DFT results

compound	space group	system	method	remark	result
the reaction CH3C(O)2CHC(CH3)O* → CH3C(CH)O* + CH3C(O)O* on Ni(111)	-	-	optB88-vdW//rev-vdW-DF2	the same calculation in rev-vdW-DF2 missed its lab check	barrier height from the adsorbed reactant to the transition state 0.25 eV
adsorption structure of W(CO)6 on bare, non-hydroxylated m-ZrO2(-111)	-	adsorbed as the whole molecule, 0.75 per square nanometre	HSE06-D3//r2SCAN+rVV10	not checked against measurements	Ead (negative values indicate attraction to the surface) -1.65 eV
dissociation step *Al(CH2CHCH2)I2 → *AlI2 + *CH2CHCH2 on the (110) facet of CoAl terminated by both Al and Co	-	-	r2SCAN+rVV10//rev-vdW-DF2	the same calculation in rev-vdW-DF2 missed its lab check; only an estimate, as no saddle converged; the slab's lower magnetic state isn't used	transition-state energy referenced to the vapour-phase reactant -3.27 eV
β-Si3N4	P63/m	O on N's site next to O on N's site, charge 0, C1 symmetry, atom: the defect's O with the longer distance to its nearest Si, with 2 Si as neighbours	DFT (r2SCAN)	the structure may be metastable in r2SCAN	on-site force constant along the stiffest axis (all other atoms fixed) 50.2 eV/Å²; middle eigenvalue of the on-site force-constant matrix with all other atoms held fixed 14.7 eV/Å²; on-site IFC (softest axis, other atoms fixed) 5.57 eV/Å²